Computed values

ωB97X-D3(BJ) run on transition state for the gas-phase ligand-exchange reaction IrF₆ + Al(CH₃)₃ → Ir(CH₃)F₅ + Al(CH₃)₂F, quartet path, step 2 of 2 finished: Ir-F internuclear distance for the bond broken in going from reactants to products = 2.35 Å, Mayer bond order for the iridium–fluorine bond that undergoes cleavage in the reaction = 0.20, Al-C internuclear distance for the bond broken in going from reactants to products = 4.15 Å, Mayer bond order for the aluminum–carbon bond that undergoes cleavage in the reaction = 0.00, r_Ir–C (bond formed during the reaction) = 2.78 Å, Ir-C Mayer bond order (bond formed by the reaction) = 0.39